Calculated properties

Formula & Space group & System & Theory & Remark & Result & experimental value \\
\hline
intermetallic ZnTiGa$_{2}$ & P4/mmm & at the lattice parameters of MgTiGa$_{2}$ & PBEsol & - & DOS within ~0.2 eV of E$_{F}$ 0.330 states/eV per atom; average v$_{F}$ 6.255 10⁵ m/s & - \\
Hf5Al2 & C2/m & at 6 GPa & HSE06 & without LO-TO splitting & ω$_{max}$(Γ) 306 1/cm & - \\
YLuTi2N2O4 & C2 & - & r²SCAN & - & mass density 6.600 g/cm3; average nearest-neighbor distance 2.008 Å; unit-cell parameter a 9.408 Å; lattice constant b 5.424 Å; unit-cell parameter c 5.476 Å; conventional-cell β 125.6 deg & - \\
LaYO$_{3}$ (lanthanum yttriate) & P3m1 & - & HSE06 & - & theoretical direct gap E$_{g}$,dir 5.912 eV & - \\
rock-salt InSe & Fm-3m & - & SOGGA & - & atomic volume 24.2 Å^3/atom & - \\
intermetallic Au$_{2}$MgZn & P4/mmm & at the lattice parameters of Au$_{2}$AgZn & PBEsol+SOC & - & DOS within ~0.2 eV of E$_{F}$ 0.265 states/eV per atom & - \\
In$_{2}$Al$_{2}$SbAs$_{3}$ & P$\bar{4}$m2 & uniaxial [001] strain of +1.5% & r²SCAN & without LO-TO splitting & ω$_{max}$(Γ) 356 1/cm & - \\
intermetallic V$_{2}$Fe & P$\bar{3}$m1 & at a pressure of 2.5 GPa & PBEsol+DMFT & - & highest long-lived on-site d-electron moment in the paramagnetic (PM) phase 0.189 Bohr magnetons; largest instantaneous d-shell magnetic moment 1.867 Bohr magnetons; quasiparticle mass renormalization 1.287 & - \\
SnTe (stannous telluride) & Cmc2$_{1}$ & - & r²SCAN+rVV10 & - & formation energy -0.26 eV atom⁻¹ & SnTe (Fm-3m): formation enthalpy -60.7 kJ/mol (298 K) \\
intermetallic EuLaPt₂Zn₂ & P3̄m1, #164 & - & r²SCAN & - & lowest Γ-point phonon frequency excluding acoustic modes (imaginary reported as negative) 59.01 1/cm & - \\
intermetallic YZrCu$_{2}$Sn$_{2}$ & P$\bar{6}$m2 & - & HSE06 & without LO-TO splitting & ω$_{max}$(Γ) 213 1/cm & - \\
Al$_{2}$In$_{3}$Ga$_{3}$N$_{8}$ (aluminum indium gallium nitride) & P3m1 & - & r²SCAN & - & atomic volume 12.7 Å^3/atom & - \\
infinite-layer LaNiO$_{2}$ & - & - & r²SCAN & doubtful & atomic volume 13.1 Å^3/atom & - \\
Au2CuSn & R3m & -0.5% biaxial strain in the (10-10) plane & SevenNet-0 (machine-learned potential) & without LO-TO splitting & ω$_{max}$(Γ) 172 1/cm & - \\
intermetallic Ti$_{4}$GaSn & P$\bar{6}$m2 & -3% (11$\bar{2}$0) biaxial strain & HSE06 & - & atomic volume 16.3 Å^3/atom & - \\
HgSb$_{2}$S$_{2}$Cl$_{2}$ & C2/m & at the lattice parameters of HgSb$_{2}$Se$_{2}$Cl$_{2}$ & DD-r²SCANH & - & theoretical direct gap E$_{g}$,dir 2.217 eV & - \\